DFT results

compound	system	functional	remark	intrinsic coercive field from the maximum slope of the switching path, forward [MV/cm]	ideal coercive field from the steepest point of the switching energy profile, backward [MV/cm]
polar orthorhombic (Pca21) ZrO2 with Zn on 3.12% of the cation sites and compensating vacancies on 1.56% of the O sites	(111) film at +2% biaxial strain, one quasi-random Zr31ZnO63 cell, uniform polarization reversal with the polar and spacer layers swapping roles	r²SCAN	the same calculation in r2SCAN+rVV10 missed its lab check; real films switch at far lower fields	5.5	4.6
Ca,Mo-codoped polar orthorhombic HfO2 (Pca2₁) with 3.12% Ca and 3.12% Mo on the cation sites	σ = 0, Hf30CaMoO64 SQS (one configuration), homogeneous P reversal through Pbcm, O anions traversing the metal planes	PBEsol	the same calculation in r2SCAN+rVV10 missed its lab check; real films switch at far lower fields	19.4	20.5
Sc,Mo-codoped polar orthorhombic HfO2 (Pca2₁) with 12.5% Sc and 6.25% Mo on the cation sites	cell relaxed to zero stress, single Hf26Sc4Mo2O64 SQS, all units switched together via the tetragonal structure	r²SCAN	the same calculation in r2SCAN+rVV10 missed its lab check; the tetragonal structure is distorted; real films switch at far lower fields	13.8	12.0
polar orthorhombic (Pca21) HfO2 with uncompensated vacancies on 3.12% of the O sites	(001) film at -2% biaxial strain, Hf32O62 cell, uniform polarization reversal with the polar and spacer layers swapping roles	r2SCAN+rVV10	this method missed its lab check; real films switch at far lower fields	19.9	16.5
polar orthorhombic ZrO2 whose cation sites are 3.12% La and 3.12% Sc, with 1.56% of the O sites vacant to compensate	σ = 0, Zr30LaScO63 SQS (one configuration), homogeneous P reversal through Pbcm, O anions traversing the metal planes	LDA	the same calculation in r2SCAN+rVV10 missed its lab check; real films switch at far lower fields	14.8	15.1
polar orthorhombic (Pca21) Hf0.5Zr0.5O2 with N on 3.12% of the anion sites and compensating vacancies on 1.56% of the O sites	(001) film at 0% biaxial strain, one quasi-random Hf16Zr16O61N2 cell, uniform polarization reversal through the tetragonal structure	PBEsol	the same calculation in r2SCAN+rVV10 missed its lab check; the tetragonal structure is distorted; real films switch at far lower fields	13.5	10.4
lanthanum-doped HfO2 in the polar Pca2_1 phase, La on 6.25% of cation sites with compensating V_O on 1.56% of O sites	(111) layer under equibiaxial strain of +1%, one Hf30La2O63 special quasi-random cell, domain-wall-free switching with interchange of spacer and polar sublayers	PBEsol	the same calculation in r2SCAN+rVV10 missed its lab check; real films switch at far lower fields	14.2	8.3
wurtzite-type GaN with magnesium substituted on 8.33% and zirconium on 8.33% of the cation sites	(0001)-oriented film at 0% epitaxial strain, biaxial, one Ga40Mg4Zr4N48 special quasirandom structure, uniform switching through the hexagonal layered (h-BN-type) phase	LDA	the same calculation in r2SCAN+rVV10 missed its lab check; real films switch at far lower fields	35.2	35.1
polar orthorhombic (Pca21) ZrO2 with In on 6.25% of the cation sites and compensating vacancies on 1.56% of the O sites	(111) film at 0% biaxial strain, one quasi-random Zr30In2O63 cell, uniform polarization reversal with oxygen crossing the cation planes, through Pbcm	LDA	the same calculation in r2SCAN+rVV10 missed its lab check; real films switch at far lower fields	17.2	16.1
Sc/H co-substituted polar orthorhombic Hf0.5Zr0.5O2, Sc at 6.25% of the cation sublattice and H at 3.12% of the anion sublattice	zero external stress, one special quasi-random Hf15Zr15Sc2O62H2 cell, domain-wall-free switching with interchange of the spacer and polar layers	PBEsol	the same calculation in r2SCAN+rVV10 missed its lab check; another path to the same state is lower; real films switch at far lower fields	18.1	15.3
wurtzite-type Al0.67Sc0.33N with calcium substituted on 2.08% and silicon on 2.08% of the cation sites	no applied stress, one quasirandom Al30Sc16SiCaN48 supercell, single-domain homogeneous reversal by way of the h-BN-type structure	r2SCAN+rVV10	this method missed its lab check; real films switch at far lower fields	13.2	12.9
ferroelectric orthorhombic (Pca2_1) ZrO2 with 3.12% uncompensated oxygen vacancies (per O site)	(111) film strained -2% biaxially, Zr32O62 model cell, uniform switching in which each polar layer turns spacer and each spacer turns polar	r2SCAN+rVV10	this method missed its lab check; real films switch at far lower fields	9.5	7.1
polar orthorhombic ZrO2 (Pca2₁) with N on 3.12% of anion sites, charge-compensated by vacancies on 1.56% of O sites	(111) film at -2% biaxial strain (Zr32O61N2 cell), homogeneous polar-to-reversed-polar path via tetragonal symmetry	LDA	the same calculation in r2SCAN+rVV10 missed its lab check; real films switch at far lower fields	9.4	8.9
erbium-doped Hf0.5Zr0.5O2 in the polar Pca2_1 phase, Er on 6.25% of cation sites with compensating V_O on 1.56% of O sites	(001) film, 0% biaxial strain, Hf15Zr15Er2O63 SQS cell, homogeneous polarization switching via Pbcm with O crossing the cation planes	LDA	the same calculation in r2SCAN+rVV10 missed its lab check; real films switch at far lower fields	18.3	17.1
polar orthorhombic (Pca21) HfO2 with Y on 12.5% of the cation sites and compensating vacancies on 3.12% of the O sites, with the dopants clustered on neighbouring sites	stress-free, Hf28Y4O62 cell, uniform polarization reversal with oxygen crossing the cation planes, through Pbcm	r2SCAN+rVV10	this method missed its lab check; real films switch at far lower fields	21.9	33.9
polar orthorhombic (Pca21) ZrO2 with Ge on 3.12% of the cation sites and Sn on 3.12% of the cation sites	stress-free, one quasi-random Zr30GeSnO64 cell, uniform polarization reversal with oxygen crossing the cation planes, through Pbcm	PBEsol	the same calculation in r2SCAN+rVV10 missed its lab check; real films switch at far lower fields	14.7	14.5